## K<sub>4</sub>OF<sub>2</sub> (space group Pbam, orthorhombic)
r2SCAN meta-GGA results
occupation n_3p per K atom: 6.0
occupied K 3p band centre relative to the VBM: -13.49 eV
occupation n_2p per O atom: 5.4
occupied O 2p band centre relative to the VBM: -0.17 eV
occupation n_2p per F atom: 5.8
occupied F 2p band centre relative to the VBM: -4.21 eV

## BaPt4Sn2 (space group I4/mcm), 119Sn Mössbauer spectrum
r2SCAN meta-GGA results
Sn isomer shift δ (vs. CaSnO<sub>3</sub> or SnO<sub>2</sub>): 1.47 mm/s
tin quadrupole splitting Δ: -0.88 mm/s
electric field gradient V<sub>zz</sub> at Sn: 9.44 ×10²¹ V/m²
EFG asymmetry parameter η at the Sn site: 0.89

## (CH<sub>3</sub>NH<sub>3</sub>)<sub>2</sub>NaRuCl<sub>6</sub> (space group C2/m, monoclinic)
r²SCAN+rVV10 results
average electron effective mass: 8.10 m_0

## TiV<sub>3</sub> (space group Cmcm, orthorhombic)
r2SCAN meta-GGA results
μ_0M_s: 0.28 T
P(E<sub>F</sub>): -35 %

## SrCaMg<sub>2</sub>Sn<sub>2</sub> (space group P3m1, trigonal)
r2SCAN meta-GGA results
D(E<sub>F</sub>) with spin-orbit interaction: 0.08 per eV per atom

## Cu<sub>10</sub>ZnAl<sub>6</sub> (space group P-31m, trigonal)
r2SCAN meta-GGA results
N_3d(E<sub>F</sub>) of Cu in states/(eV·Cu atom): 0.056
N_3d(E<sub>F</sub>) of Zn in states/(eV·Zn atom): 0.008
N_3p(E<sub>F</sub>) of Al in states/(eV·Al atom): 0.25

## La<sub>2</sub>PtGa<sub>2</sub> (space group C2/m, monoclinic)
r2SCAN meta-GGA results
real part of the relative permittivity at 633 nm: -3.6
imaginary permittivity ε″ at 633 nm: 13

## Ti3MoN4 (space group Pm-3m)
r2SCAN meta-GGA results
unscreened free-electron (Drude) plasma energy: 7.53 eV
first (lowest) plasmon energy: 12.71 eV
quasi-static Q<sub>LSPR</sub> (−ε<sub>1</sub>/ε<sub>2</sub>) at 633 nm: 2.3
solar energy absorption of an opaque layer: 22 %
visible light transmittance of a 10 nm film: 50 %
mean interband ε″ (800–2500 nm): 27